Calculated properties

Crystal; System; Method; Remark; net growth per cycle (GPC) of Cu at 100 °C [atoms/nm²]
Cu(acac)2/O₂ thermal ALD of Cu on the Cu(111) substrate with an extra NH₃ step ending each cycle; doses: 10 Pa for 2 s then 100 Pa for 10 s then 100 Pa for 10 s, with 5 s purges, acac: acetylacetonate; a mean-field microkinetic model on r²SCAN+rVV10//rev-vdW-DF2 (worse than guessing on published processes); "this model missed its lab check; the precursor already loosens a ligand as it lands; the model has no sink for the precursor's carbon, so any that stays limits growth; saturation is unsure, as dense layers rebuild the surface; no growth of Cu, with solid C favoured; that may be false, as this functional puts deposition too far uphill"; 0.11